Calculated properties

Crystal  Symmetry  Case  Functional  Remark  Result  expt.
alumina  Imma, no. 74  -  HSE06  -  theoretical band gap 6.6 eV  Al2O3 (phase not stated): band gap = 8.8 eV
Cs2PtTe2S  P-1, no. 2  -  r²SCAN  -  change of the gap with temperature near 300 K at a fixed lattice, with r2SCAN's phonons -0.750 meV/K  -
HgZn2Be2S5  C2  -  r²SCAN+rVV10  -  net magnetic moment 0.0 μB per atom  -
LiLa3Mg2Ag3As6  P31m  -  PBEsol  -  density 6.05 g/cm³; energy above competing phases 18 meV/atom; states at Fermi level 0.29 per eV per atom  -
ScPa3N4  P4/nmm, no. 129  (110) facet  r²SCAN  -  work function 2.3 eV  -
Cr3SnC6SbTe2  P3m1, no. 156  -  r²SCAN  -  volume 19 Å³ per atom  -
TiVGaC  Pnma, no. 62  -  r²SCAN  -  density 5.95 g/cm³; energy above competing phases -8 meV/atom; cohesive energy 5.68 eV/atom; states at Fermi level 0.35 per eV per atom  -
RuRhZn6  Fm-3m, no. 225  -  r²SCAN  -  shear modulus 59 GPa; Young's modulus 158 GPa  -
CoNi3Si4  P21/m  -  r²SCAN  -  shear modulus 90 GPa; Young's modulus 233 GPa  -
Cu15Al16Si4O40  Cm, no. 8  -  r²SCAN+U+rVV10  the magnetic order is undecided  largest atomic moment 0.17 μB; magnetisation 0.01 T; size of the spin polarisation at Fermi level 100 %; lead of parallel spins over the best other order 0.0 meV per magnetic atom  -
Na20Ag3BiGe8Se28  P2, no. 3  -  HSEsol  -  formation energy -0.8 eV per atom  -
LiBaAl3N4  P4_2/m, no. 84  -  DD-r²SCANH with spin-orbit coupling  -  excess of the least direct gap over the band gap by DD-r2SCANH 0.10 eV  -